compound  space group  system  theory  remark  result
beta-silicon nitride  -  Si-site Os, M_tot = 1 μ_B at q = -1, M_tot = 0 μ_B at q = -2, metastable state at q = -2  DFT-HSE06  one charge is never the lowest (negative U); a lower electronic state was found; such energies were too low in their lab check  classical (Franck-Condon) emission energy for radiative electron capture at charge -1 0.44 eV; vertical photoionisation energy for electron release from charge state -2 1.97 eV; vertical emission energy for radiative capture of a hole by the defect in charge state -2 3.80 eV; vertical excitation energy from the VBM to the defect level, initial charge state -1 5.33 eV
monoclinic hafnium oxide  -  Hf-site Ta, total magnetization (μB): 1 for q = 0, 2 for q = -1  DD-r2SCAN  the host also self-traps holes; such values missed their lab check  vertical emission energy for radiative capture of a hole by the defect in charge state -1 4.69 eV; vertical excitation energy from the VBM to the defect level, initial charge state 0 6.42 eV
HfZrO4  Pc  W on Hf's site, net spin 1 μB at charge -3 and 0 μB at charge -4  DFT-r2SCAN  a lower electronic state was found; one charge would lose its carrier to a band; the host also self-traps holes; such energies were too low in their lab check  vertical emission energy for radiative capture of a hole by the defect in charge state -4 3.46 eV
4H-silicon carbide  -  Si-site Ti paired with a C vacancy, at the h site of C and the k site of Si, spin moment 1 μB in charge state +1 and 0 μB in charge state 0  HISS  the spin is unsure; a lower electronic state was found; such values missed their lab check  classical (Franck-Condon) emission energy for radiative electron capture at charge +1 1.40 eV; vertical photoionisation energy for electron release from charge state 0 2.51 eV; vertical emission energy for radiative capture of a hole by the defect in charge state 0 1.17 eV; vertical excitation energy from the VBM to the defect level, initial charge state +1 2.28 eV
α-quartz SiO2  P3221  interstitial C, net spin 0 μB at charge +2 and 1 μB at charge +1  HISS  the same atoms are lower as another defect; one charge is never the lowest (negative U); such values missed their lab check  classical (Franck-Condon) emission energy for radiative electron capture at charge +2 2.86 eV; vertical excitation energy from the VBM to the defect level, initial charge state +2 6.11 eV
baddeleyite (zirconia)  -  Zr-site Hg, total magnetization (μB): 1 for q = -1, 0 for q = -2  DFT-r2SCAN  one charge is never the lowest (negative U); such energies were too low in their lab check  classical (Franck-Condon) emission energy for radiative electron capture at charge -1 2.46 eV; vertical photoionisation energy for electron release from charge state -2 3.93 eV
bixbyite indium oxide  -  In vacancy, In site with 6 O ligands, mean bond length 2.18 Å, net spin moment 1 μB when the charge is -2 and 0 μB when it is -3, metastable geometry at charge -2  DFT-r2SCAN  one charge is never the lowest (negative U); the host also self-traps holes; such energies were too low in their lab check  vertical emission energy for radiative capture of a hole by the defect in charge state -3 0.77 eV; vertical excitation energy from the VBM to the defect level, initial charge state -2 1.53 eV
germanium-I  -  substitutional Ni, total magnetization (μB): 2 for q = 0, 1 for q = -1  DD-r2SCAN  the spin is unsure; such values missed their lab check  classical (Franck-Condon) emission energy for radiative electron capture at charge 0 0.43 eV; vertical excitation energy from the VBM to the defect level, initial charge state 0 0.27 eV
alpha-alumina  -  Al-site Fe, total magnetization (μB): 3 for q = +2, 2 for q = +1  DFT-r2SCAN  such energies were too low in their lab check  classical (Franck-Condon) emission energy for radiative electron capture at charge +2 5.89 eV; vertical excitation energy from the VBM to the defect level, initial charge state +2 1.26 eV
wurtzite aluminum nitride  P63mc, No. 186  N vacancy, total magnetization (μB): 0 for q = +1, 1 for q = 0  DFT-r2SCAN  such energies were too low in their lab check  classical (Franck-Condon) emission energy for radiative electron capture at charge +1 0.38 eV; vertical photoionisation energy for electron release from charge state 0 2.23 eV; vertical emission energy for radiative capture of a hole by the defect in charge state 0 2.67 eV; vertical excitation energy from the VBM to the defect level, initial charge state +1 4.53 eV
zinc-blende Si0.5Ge0.5  -  Si-site Sb paired with an interstitial H atom, ordered-alloy cell, spin magnetization 0 μB with defect charge +2 and 1 μB with defect charge +1, defect charge +1 taken in a metastable atomic arrangement  DD-r2SCAN  one charge is never the lowest (negative U); the pair isn't bound at some charges; such values missed their lab check  classical (Franck-Condon) emission energy for radiative electron capture at charge +2 0.54 eV; vertical photoionisation energy for electron release from charge state +1 0.68 eV; vertical emission energy for radiative capture of a hole by the defect in charge state +1 0.41 eV; vertical excitation energy from the VBM to the defect level, initial charge state +2 0.55 eV
wurtzite gallium nitride  P63mc, No. 186  Ga-site Li, total magnetization (μB): 2 for q = 0, 1 for q = -1  DD-r2SCAN  such values missed their lab check  classical (Franck-Condon) emission energy for radiative electron capture at charge 0 2.07 eV; vertical excitation energy from the VBM to the defect level, initial charge state 0 1.62 eV
zinc-blende GaAs  F-43m  interstitial Ni, net spin 1 μB at charge +1 and 0 μB at charge 0, in a metastable form at charge 0  DFT-HSE06  such energies were too low in their lab check  classical (Franck-Condon) emission energy for radiative electron capture at charge +1 0.05 eV; vertical photoionisation energy for electron release from charge state 0 0.89 eV; vertical emission energy for radiative capture of a hole by the defect in charge state 0 0.46 eV; vertical excitation energy from the VBM to the defect level, initial charge state +1 1.30 eV
c-silicon  -  substitutional Sn paired with a single vacancy, total magnetization (μB): 2 for q = 0, 1 for q = -1  DFT-r2SCAN  it has rearranged away from the named sites; the spin is unsure; such energies were too low in their lab check  classical (Franck-Condon) emission energy for radiative electron capture at charge 0 0.26 eV; vertical photoionisation energy for electron release from charge state -1 0.32 eV; vertical emission energy for radiative capture of a hole by the defect in charge state -1 0.45 eV; vertical excitation energy from the VBM to the defect level, initial charge state 0 0.51 eV
hexagonal lanthanum oxide  -  La-site Y, total magnetization (μB): 1 for q = +1, 0 for q = 0  DFT-HSE06  such energies were too low in their lab check  classical (Franck-Condon) emission energy for radiative electron capture at charge +1 3.26 eV
cubic BAs  F-43m  vacancy of B, net spin 2 μB at charge -1 and 1 μB at charge -2  DD-r2SCAN  the spin is unsure; such values missed their lab check  classical (Franck-Condon) emission energy for radiative electron capture at charge -1 0.61 eV; vertical photoionisation energy for electron release from charge state -2 0.90 eV; vertical emission energy for radiative capture of a hole by the defect in charge state -2 0.98 eV; vertical excitation energy from the VBM to the defect level, initial charge state -1 1.27 eV
beta-Ga2O3  C2/m  Fe on Ga's site, on the Ga site with 6 O neighbours at a mean 2.00 Å, net spin 4 μB at charge +1 and 5 μB at charge 0  HISS  the spin is unsure; such values missed their lab check  classical (Franck-Condon) emission energy for radiative electron capture at charge +1 3.29 eV
diamond (carbon)  -  single vacancy, M_tot = 0 μ_B at q = 0, M_tot = 1 μ_B at q = -1, metastable state at q = -1  DFT-r2SCAN  the spin is unsure; may be a broken-symmetry spin state; such energies were too low in their lab check  classical (Franck-Condon) emission energy for radiative electron capture at charge 0 2.16 eV; vertical photoionisation energy for electron release from charge state -1 2.37 eV; vertical emission energy for radiative capture of a hole by the defect in charge state -1 1.99 eV; vertical excitation energy from the VBM to the defect level, initial charge state 0 2.19 eV